NaCsGeCl6 (F-43m) (+0.8% biaxial strain in the (110) plane) was studied in HSE06@PBE, where its calculated lowest direct band-gap energy E_dir equals 2.793 eV.
CuFeNbO4 (P4322) was studied in PBE+U, where its magnetization M equals 0.29 Bohr magnetons per atom.
Within SevenNet-l3i5 (machine-learned potential), ZrBrCl (P4/nmm) is found to have a formation energy per atom of -0.86 eV atom⁻¹.
Within DFT (r2SCAN), ZnCu2 (I4/mmm, #139) is found to have a V/N of 12.2 Å3/atom.
In4BAsSb4 (R-3m, #166) was studied in DFT-PBEsol, where its formation energy per atom equals 0.23 eV atom⁻¹.
Ga5AlN5P (P3m1, #156) was studied in PBEsol+D3(BJ), where its calculated electronic band gap equals 0.00 eV.
Within SevenNet-0 (machine-learned potential), Rb2SrBaBr6 (P21/c) is found to have a V/N of 42.3 Å3/atom.
SnSi4C5 (R3m, #160) was studied in MACE-MPA-0+D3(BJ) (machine-learned potential), where its lowest q = 0 optical phonon frequency ν_opt (minus sign if imaginary) equals 91.31 cm-1.
Within DFT (r2SCAN), Pt3Ni3GeSi2 (I-4m2, #119) (ε_biax = +1.5% in the (001) plane, all other strains zero) is found to have a D(E) averaged from about 0.2 eV below to about 0.2 eV above E_F of 0.328 states/eV per atom.
Within DFT-PBE, IrPt2PdSi4 (Pm) is found to have a formation energy per atom of -0.67 eV atom⁻¹.
Ti3Pt3Ga2B (Amm2, #38) was studied in DFT-PBEsol, where its D(E) averaged from about 0.2 eV below to about 0.2 eV above E_F equals 0.796 states/eV per atom.
Within DFT-PBE, NaLaMn2O6 (P4/mmm, #123) (FM ordering) (remark: doubtful) is found to have a D(E) averaged from about 0.2 eV below to about 0.2 eV above E_F of 0.119 states/eV per atom and a spin polarization near E_F of 99.90 %.
rutile GeO2 (6 GPa) was studied in GW (G0W0@PBE), where its calculated lowest direct band-gap energy E_dir equals 4.044 eV. As measured, GeO2 (rutile, P42/mnm) at ambient pressure has a band gap of 4.68 eV.
Within PBE+U, EuAgHg (Pnma, #62) is found to have a unit cell dimension a of 7.677 Å, a length of lattice vector b of 4.949 Å and a c-axis length of 8.574 Å.
AgTiAl2 (P-6m2) (on the lattice of AgCuAl2) was studied in DFT-PBE, where its D(E) averaged from about 0.2 eV below to about 0.2 eV above E_F equals 0.533 states/eV per atom, its mean carrier speed at the Fermi energy equals 3.911 10⁵ m/s, its intraband plasma frequency ω_p (isotropic average) equals 4.093 eV, its ω_p (basal plane) equals 4.582 eV, its intraband plasma frequency ω_p (E ∥ c) equals 2.878 eV and its direction-averaged resistivity scaling figure of merit (ρ_0λ) equals 14.25 10⁻¹⁶ Ω m².
Within DFT-PBE, MgZnSi2O6 (Pmc2_1, #26) is found to have a V/N of 8.5 Å3/atom.
Ge5Si (P-3m1, #164) was studied in GFN1-xTB (tight binding) (remark: without LO-TO splitting), where its highest-frequency Γ mode without LO–TO splitting equals 315 cm-1.
CdZn3S3Se (Pm, #6) was studied in DFT-PBEsol, where its formation energy per atom equals -0.72 eV atom⁻¹.
Within GLLB-SC, B12PbSn (P4/mmm, #123) (remark: doubtful) is found to have a directional harmonic mean hole mass ⟨1/m_h*⟩⁻¹ of 0.318 m₀.
Sn7SSe3Te3 (Cm, #8) was studied in PET-OMat-S (machine-learned potential), where its formation energy per atom equals -0.36 eV atom⁻¹.
Within WC, SiSn (P3m1, #156) (-1.5% (0001) biaxial strain) is found to have a D(E) averaged from about 0.2 eV below to about 0.2 eV above E_F of 0.194 states/eV per atom.
A sheet of MoReTe4 was studied in DFT-PBEsol, where its D(E) averaged from about 0.2 eV below to about 0.2 eV above E_F equals 0.362 states/eV per atom.
Bi2MnFeO6 (P4/mmm, #123) was studied in CHGNet 0.3.0 (machine-learned potential), where its lowest q = 0 optical phonon frequency ν_opt (minus sign if imaginary) equals -241.6 cm-1.
SnZnO2 (P4mm, #99) (4 GPa) was studied in HSE06@PBE, where its calculated electronic band gap equals 1.57 eV.
Within DFT-PBE, B3 BeS (remark: without LO-TO splitting) is found to have a highest-frequency Γ mode without LO–TO splitting of 559 cm-1.
Within DFT (r2SCAN), Hf2TiVO8 (Cm, #8) (+1% (100) biaxial strain) is found to have a maximum first-shell V–neighbour separation r_max of 2.174 Å and an out-of-plane strain normal to (100) of -0.891 %.
Within DFT-PBE, Zn4SSeTe2 (Pm) (at 0.5 GPa) is found to have a directional harmonic mean hole mass ⟨1/m_h*⟩⁻¹ of 0.221 m₀.
KMnHf2F11 (P-1, #2) was studied in PBE+U, where its largest local magnetic moment (spin contribution) equals 4.700 μB.
Fe4CoPt5 (P4/mmm, #123) was studied in DFT-PBEsol, where its V/N equals 13.3 Å3/atom.
Within DFT-PBE, HfSn3O8 (P-4m2, #115) (8 GPa) is found to have a V/N of 11.2 Å3/atom.
Within DFT (r2SCAN), LiCu7O4 (C2/m, #12) is found to have an average electron effective mass of 1.84 m₀.
rock-salt AgCl (Fm-3m) (+2.4% biaxial strain in the (111) plane, other dimensions held) was studied in PBE+D3(BJ) (remark: doubtful), where its directional harmonic mean hole mass ⟨1/m_h*⟩⁻¹ equals 0.730 m₀.